DFT results

The (010) facet of TiCoScSi2 (space group C2/m) (3.9 Å slab) was studied in r²SCAN, where its mean nearest-neighbour distance equals 2.357 Å, its separation of the film's two opposite outermost atomic planes equals 2.659 Å and its shortest interatomic distance d_min equals 2.234 Å. Within rev-vdW-DF2, an Ag dopant on a Pt site (AgPt) in Pt4BaGe12 (space group Im-3) (on 1 of 8 sublattice sites) is found to have a substitution energy of 1.61 eV.